Computed values

Sc3SeS [No. 10]
functional: DFT-r2SCAN
remark: without LO-TO splitting
highest-frequency Γ mode without LO–TO splitting: 316 cm⁻¹

V6WO12 [No. 148], in the In6WO12 lattice
functional: PET-OMat-S (machine-learned potential)
remark: without LO-TO splitting
highest-frequency Γ mode without LO–TO splitting: 691 cm⁻¹